We ran DFT-r2SCAN on orthorhombic Hf5ZrP2As2 (space group Amm2) and found that its average nearest-neighbor distance around Zr (CN = 4) is 2.559 Å.
We ran DFT-HSE06 on C incorporated on the P sublattice (C(P)) in orthorhombic Ca5SbP2 (space group Fmmm) (substitution level 1/8) and found that its energy of substitution is 4.52 eV.